r²SCAN+rVV10 predicts that initially bare, fully dehydroxylated (siloxane-bridged) α-quartz SiO2(0001) after loss of 4.9 O/nm² and uptake of 2 F per O lost (1.44 nm² cell) (remark: a rebuilt layer, which a real surface needn't reach; from a provisional projection) has a mean ICOHP per F–Si bond, added F with 1 Si neighbours of -9.21 eV and a ⟨ICOBI⟩(F–Si), added F, CN_Si = 1 of 0.69.